Simulation summary

* monoclinic K<sub>2</sub>MnHfSe<sub>4</sub> (space group P2/m, #10): r²SCAN+rVV10 distance to the next valence band of its spin 0.37 eV
* Mg3VO4 (space group Pm-3m): r²SCAN+U distance to the next valence band of its spin 0.00 eV
* triclinic C<sub>26</sub>H<sub>28</sub>CoN<sub>6</sub>O<sub>8</sub> (space group P-1, #2): r²SCAN+rVV10 distance to the next valence band of its spin 0.09 eV, distance to the valence top of the other spin 0.32 eV
* rhombohedral Li<sub>4</sub>Sc<sub>3</sub>NpSe<sub>8</sub> (space group R-3m, #166): r²SCAN distance to the next valence band of its spin 0.09 eV
* monoclinic TiV<sub>2</sub>O<sub>6</sub> (space group C2/m, #12): r²SCAN+U distance to the next valence band of its spin 0.01 eV
* monoclinic Fe<sub>2</sub>Ge<sub>3</sub>O<sub>8</sub> (space group C2/m, #12): r²SCAN+U distance to the next valence band of its spin 0.00 eV
* tetragonal GdCuOTe (space group P4/nmm, #129): r²SCAN distance to the next valence band of its spin 0.00 eV
* monoclinic Ca<sub>2</sub>MnVO<sub>7</sub> (space group Cm, #8): r²SCAN+U distance to the next valence band of its spin 0.05 eV